Simulation summary

Crystal & Space group & System & Functional & Remark & Result & observed \\
\hline
InGa4As5 & Imm2 & (100) surface, 4.1 Å film & PET-OMat-S (machine-learned potential) & - & surface energy 0.41 J/m^2 & - \\
TiTaNbC3 & P3m1 & - & PET-OMat-S (machine-learned potential) & - & elastic stiffness constant C44 196.5 GPa & - \\
zinc-blende GaSb & F-43m & - & GGA-PBE & - & a 6.216 Å; density 5.297 g/cm3; average nearest-neighbour interatomic distance 2.691 Å; min. internuclear distance 2.691 Å & a = 6.096 Å (zincblende, 298 K), density 5.614 g/cm³ (zincblende) \\
NaLuO2 & I41/amd & (001) surface, 10.1 Å film & WC & doubtful: it includes the strain energy of another functional's geometry & surface energy 0.96 J/m^2 & - \\
bcc indium metal & - & substitutional zinc, 1 of 32 replaced & BLYP & doubtful: it includes the strain energy of another functional's geometry & energy of substitution 0.25 eV & - \\
Mo3WS3Se5 & P3m1 & arsenic dopant on a sulfur site (site 3 of 3), 1 of 9 replaced & vdW-DF-C09 & doubtful: it includes the strain energy of another functional's geometry & energy of substitution 2.02 eV & - \\
Ru2TaTi & P4/mmm & zirconium dopant on a titanium site, 1 of 8 replaced & SevenNet-l3i5 (machine-learned potential) & - & energy of substitution 0.77 eV & - \\
Nb (niobium metal) & - & neutral vacancy, relative to the pure elements, supercell of 32 atoms & GFN1-xTB (tight binding) & - & E_form 0.59 eV & Nb (bcc, Im-3m): vacancy formation energy 2.65 eV \\
CuNiTi & I4mm & (110) face, film thickness 4.4 Å & MACE-MPA-0 (machine-learned potential) & - & surface energy 1.59 J/m^2 & - \\
Co12IrFe & R-3 & - & WC & - & density of states N(E) averaged over approximately EF ± 0.4 eV 1.260 states/eV per atom; spin polarization near EF -37.60 %; max. atomic spin moment ms 2.590 μB & - \\
Zn4SnSiO8 & I-4 & Ga substituting for Zn, 1 in 8 & r2SCAN+D3(BJ)-ATM & doubtful: it includes the strain energy of another functional's geometry & energy of substitution 0.42 eV & - \\
SnSi5Ge6 & Cm & neutral vacancy on the silicon sublattice (site 2 of 5), 36 atoms/cell & GFN1-xTB (tight binding) & - & theoretical widest gap in the density of states around EF 0.294 eV; theoretical energy gap between occupied and unoccupied states 0.000 eV & - \\
NaO3Cl & P2_1/m & (001) face, film thickness 12.4 Å & GGA-PBEsol & - & CBM depth below vacuum 1.74 eV & - \\
ZnMg3Ge4O12 & C2 & - & GGA-PBEsol & - & density 4.700 g/cm3; average nearest-neighbour interatomic distance 1.807 Å; a 9.633 Å; lattice parameter b 8.952 Å; lattice constant c 5.177 Å; cell angle beta (conventional cell) 100.7 deg & - \\
SnGe3S6Se2 & R-3m & - & LDA & - & heat of formation -0.32 eV/atom & - \\
B2 cobalt monoaluminide & Pm-3m & (110) face, film thickness 3.9 Å & EAM (force field) & - & surface energy 3.05 J/m^2 & - \\